First-principles data

Cu<sub>2</sub>ZnSiTeSe<sub>3</sub> (P1) by r2SCANh → E<sub>f</sub> -0.47 eV per atom
Hf<sub>2</sub>Ti<sub>2</sub>C<sub>3</sub> (hafnium titanium carbide) (C2/m) by r²SCAN → theoretical energy gap 0.00 eV
ordered Mg<sub>0.5</sub>Cd<sub>0.5</sub>Te (R3m) by r²SCAN → E<sub>f</sub> -0.81 eV per atom
SiTe (Cmc21) by phonons at Γ and the response to a field (r2SCAN+rVV10) → total (electronic + ionic) dielectric constant passed to AMSET 13.0, effective polar optical phonon energy ħω_po 14 meV
Ti<sub>2</sub>NiB<sub>2</sub> (titanium nickel boride) (Cmmm) by r2SCAN+rVV10 → E<sub>f</sub> -0.81 eV per atom
Sc<sub>2</sub>UO<sub>6</sub> (scandium uranium oxide) (P4<sub>2</sub>/mnm) by r²SCAN → phonon thermal conductivity κ<sub>ph</sub> in the direction where it is highest, from the Boltzmann equation with r2SCAN at 300 K 8.98 W/m-K
intermetallic Ag<sub>2</sub>Au<sub>3</sub>Zn<sub>3</sub> (110) (Immm) by PBEsol → E<sub>surf</sub> 1.12 J/m^2
CdAlBiTe (R3m) by HSE06 → E<sub>f</sub> -0.31 eV per atom
GdScO<sub>3</sub> (gadolinium scandium oxide) (P6<sub>3</sub>cm) by r²SCAN (remark: the magnetic order is undecided) → net spin moment 0.47 Bohr magnetons per atom
SrRhF<sub>6</sub> (strontium rhodium fluoride) (P-1) by r²SCAN → theoretical density 4.97 g cm⁻³, energy relative to competing phases -56 meV atom⁻¹, E<sub>coh</sub> 4.28 eV per atom
intermetallic Mg<sub>4</sub>Al<sub>3</sub> (P6/mmm) by r2SCAN+rVV10 → theoretical density 2.13 g cm⁻³, energy relative to competing phases 40 meV atom⁻¹, E<sub>coh</sub> 2.62 eV per atom, density of states at the Fermi energy 0.43 per eV per atom [measured: Mg4Al3 (phase not stated): density 2.15 g/cm³]
Rb<sub>2</sub>SnO<sub>2</sub> (rubidium tin oxide) (P-1) by HSE06 with spin-orbit coupling, on the junction's k-mesh → theoretical band gap of the junction material with spin-orbit coupling 2.26 eV
hexagonal W<sub>2</sub>N<sub>3</sub> by r²SCAN → hyperbolic window width ΔE 0.00 eV, C* (CIE L*C*h) 7, L* 65, color coordinate a* 2, b* color value (+ yellow, − blue) -7, smallest principal value of ħω_p 2.10 eV
ScMgTl (P63/mmc) by r²SCAN → bulk modulus 63 GPa
Sc5Ge2 (C2/c) by r²SCAN (remark: the magnetic order is undecided) → net spin moment 0.00 Bohr magnetons per atom
intermetallic MnPd<sub>4</sub>Au<sub>3</sub> (I4/mmm) by r2SCAN, from the optical spectrum → free-carrier plasma frequency ω<sub>p</sub> 5.34 eV
In<sub>2</sub>Te (indium telluride) (R-3m), spin-orbit: if heavy by Eliashberg theory (on r2SCAN's linear response, with PBEsol's spin-orbit correction) → r2SCAN-based isotropic Migdal–Eliashberg critical temperature corrected for spin-orbit interaction where applicable 3.1 K, anisotropic Eliashberg Tc with the r2SCAN functional (incl. SOC correction, if any) 3.3 K, electron-phonon coupling strength 0.82, logarithmic average phonon frequency ω<sub>log</sub> 7.0 meV, Sommerfeld coefficient γ (r2SCAN, SOC-corrected where applicable) 4.75 mJ/(mol K²), intrinsic London penetration depth from r²SCAN, with any correction for spin-orbit coupling 72 nm
intermetallic Fe<sub>3</sub>Zn<sub>4</sub> (P6<sub>3</sub>/m) by r²SCAN → net spin moment 1.12 Bohr magnetons per atom
LaPt<sub>3</sub>Si (lanthanum platinum silicide) (P4mm) by r²SCAN → E<sub>f</sub> -1.18 eV per atom
Dy2 Pb1 Te4 (P2/m) by r²SCAN → modulus of rigidity 23 GPa, E-modulus 57 GPa
Sc<sub>2</sub>OSe<sub>2</sub> (C2/m) by HSE06 → theoretical smallest direct gap 2.48 eV, theoretical band gap with SOC 1.89 eV
O4 Pd2 Pr1 (I4_1/a) by r²SCAN → E<sub>f</sub> -1.73 eV per atom
B20 RuSi, temperature: 300, mass of: Si, mass: 72.6 by Boltzmann equation in r2SCAN, with Si's mass set to 72.6 → relative coherence contribution to the lattice thermal conductivity at 300 K (BTE, r2SCAN, one element's mass changed) 1.51 %, four-phonon contribution to the total scattering rate of heat-carrying phonons at 300 K with one element's mass modified (BTE, r2SCAN) 4.1 %, phonon MFP at 50% κ<sub>L</sub> accumulation at 300 K from the r2SCAN BTE with the atomic mass of one element modified 34.9 nm, r2SCAN phonon thermal conductivity in the a direction at 300 K from Boltzmann transport theory with one element's mass artificially altered 11.23 W/m-K, κ<sub>L</sub> along b at 300 K (r2SCAN, phonon BTE, modified mass for one element) 11.23 W/m-K, phonon thermal conductivity in the c direction at 300 K from the BTE with r2SCAN force constants and one element assigned a different mass 11.23 W/m-K
AcSb (actinium antimonide) (Fm-3m) by r2SCAN+rVV10 → theoretical energy gap 0.00 eV